Computed values

When PtSr₂As₂ (C2/m) is calculated with r²SCAN+rVV10 (remark: metallic, and in good metals electrons carry most of the heat), the electronic thermal conductivity by Wiedemann Franz at 300 K (PBEsol) is 8.0 W/(m K), the bulk over shear modulus is 1.84, the longitudinal sound speed is 3.94 km/s, the transverse sound speed is 2.21 km/s, the mean sound speed is 2.46 km/s, the Debye temperature is 249 K and the minimum lattice thermal conductivity is 0.54 W/(m K).
When Au₂Pd₃Ca₈ (Cmmm) is calculated with r²SCAN, the daylight through a 10 nm film is 44 %, the width of hyperbolic range is 0.00 eV and the mean interband ε2 from 800 to 2500 nm is 36.
When AlIn₂Pt₂RhZr₃ (Amm2) is calculated with r²SCAN, the interband ε2 (3 eV) is 18 and the interband ε2 (5 eV) is 10.
We ran r²SCAN on FeCo₁₆NiS₁₆ (P4/mmm) and found that its field gradient Vzz (Ni) is 0.19 ×10²¹ V/m², its field gradient's asymmetry (Ni) is 0.00, its quadrupole coupling size (Ni) is 0.728 MHz, its highest NQR line (Ni) is 0.364 MHz, its field gradient Vzz (Fe) is 0.13 ×10²¹ V/m² and its field gradient's asymmetry (Fe) is 0.00.